Calculated properties

Task: estimate the HSE06 result for Zn4Sn4PNAs6 in P1 (remark: doubtful: it includes the strain energy of another functional's geometry).
Answer: ΔE_mix vs. C2 Zn2Sn2PAs3 and C2 Zn2Sn2NAs3 15.30 meV atom⁻¹